NbW2Mo3C6 (P3m1), +4.5% uniaxial strain along [11-20], other dimensions held | DFT-r2SCAN | density of states within about 0.4 eV of the Fermi level 0.283 states/eV per atom | energy relative to the unstrained cell 36.78 meV/atom | uniaxial stress, positive in tension 23.88 GPa
LaMnSi<sub>2</sub> (Cmcm, no. 63), -3% isotropic strain within the (100) plane | DFT-PBEsol (remark: doubtful) | energy relative to the unstrained cell 21.25 meV/atom
CdZn<sub>2</sub>Te<sub>3</sub> (C222, no. 21) | DFT-PBEsol (remark: doubtful: the gap is so narrow that the bands may be inverted) | electron effective mass 0.05 m_e
ZnHgSeTe (Pmm2, no. 25), biaxially strained by +4.5% in the (001) plane, cell otherwise fixed | DFT (LDA) | energy relative to the unstrained cell 37.59 meV/atom | mean in-plane stress, positive in tension 4.389 GPa
LaYAl<sub>2</sub>O<sub>6</sub> (I-42m, no. 121), -3.6% [100] uniaxial strain | DFT (LDA) | hole mass (harmonic mean over directions) 0.953 m_e
RuPd<sub>2</sub>NiGe<sub>2</sub> (P-4m2, no. 115), +1% isotropic strain within the (001) plane | PET-MAD-S 1.6 (machine-learned potential) | energy relative to the unstrained cell 1.984 meV/atom | mean in-plane stress, positive in tension 2.163 GPa
monoclinic Sn2Pb2SeSTe2 (Pm, no. 6), biaxial ε∥ = +1%, (001) plane | PET-OMAD-S (machine-learned potential) | volume 29.3 Å³/atom
ScGa<sub>2</sub>In<sub>3</sub>N<sub>6</sub> (C2/m, no. 12), +3% [001] uniaxial strain | mBJ | electron effective mass 0.19 m_e
NaCu<sub>2</sub> (Fd-3m, no. 227) | PET-OMat-S (machine-learned potential) | longitudinal speed of sound in a polycrystal 4.268 km/s | transverse speed of sound in a polycrystal 2.310 km/s | elastic Debye temperature 306.6 K
Cd<sub>2</sub>ZnTe<sub>3</sub> (Cm, no. 8), Imm2 ordering | DFT-PBEsol | volume 31.9 Å³/atom
Hf<sub>3</sub>ZrS<sub>5</sub>Se<sub>3</sub> (Cm, no. 8), -1% isotropic strain within the (100) plane | r2SCAN+D3(BJ) | hole mass (harmonic mean over directions) 0.293 m_e | energy relative to the unstrained cell 2.481 meV/atom | mean in-plane stress, positive in tension -1.697 GPa
iron(II) chloride (R-3m, no. 166) | rev-vdW-DF2 | lattice constant a 3.471 Å | lattice constant c 17.54 Å | density 3.451 g/cm³ | mean distance to the nearest neighbour 2.449 Å | shortest distance from Fe to another atom 2.449 Å [measured: a = 3.593, c = 17.6 Å (CdCl2 type, 298 K), density = 3.16 g/cm³ (lawrencite, specific gravity)]